Calculated properties

Ta₂MnRu [P4/mmm] was studied in PBEsol+SOC, where its magnetization M equals 0.0 μB/atom.